DFT results

Formula & Symmetry & System & Theory & Remark & Result \\
\hline
rhombohedral LiAsSe2 & R3m & - & HSE06 & - & density 4.766 g/cm³; mean distance to the nearest neighbour 2.704 Å; lattice constant a 3.792 Å; lattice constant c 20.12 Å; mean distance from the Li site to its 6 nearest neighbours 2.839 Å \\
tetragonal intermetallic Ti4NbCu3 & P4/mmm & - & r2SCAN & doubtful & bulk modulus 134 GPa \\
trigonal CMo2 & P-3m1 & -0.75% biaxial strain parallel to (10-10) & mBEEF & - & volume 12.2 Å³ per atom \\
tetragonal ordered ZrVSi0.25Ge0.75 & I4mm & - & PBEsol & - & lowest optical phonon at the zone centre (negative if imaginary) 125.3 cm⁻¹ \\
Na4Mg2Zn2Sb3As & Fmm2 & - & HSE06 & - & calculated band gap 1.21 eV \\
cubic intermetallic Co2ZnSn & Fm-3m & +0.8% biaxial strain parallel to (110) & rMGGAC & doubtful: the run may have ended in a false, metastable or unconverged electronic or spin state & density of states within about 0.2 eV of the Fermi level 0.533 states/eV per atom; mean Fermi velocity 5.596 10⁵ m/s; spin polarisation near the Fermi level -18.23 %; largest spin moment on one atom 0.885 μB \\
monoclinic Sn6S3Te2Se & Cm & - & r2SCAN & doubtful: the reference from which the result counts may be unsound & energy of mixing from Sn2STe and Sn2SSe in the Cm structure 3.432 meV/atom \\
cubic MgSnF6 (magnesium hexafluorostannate) & Fm-3m & - & r2SCAN & - & electron effective mass 0.63 electron masses \\